First-principles data

Mg3PtY4 (P4/mmm, no. 123) / r2SCAN meta-GGA / yttrium 4d occupation number per atom: 2.4 / centroid of the occupied Y 4d PDOS (E_F = 0): -1.45 eV / platinum 5d occupation number per atom: 9.0 / centroid of the occupied Pt 5d PDOS (E_F = 0): -3.41 eV
C3Nb4Si MAX phase / r2SCAN meta-GGA / cell volume per atom: 12.6 Å³ per atom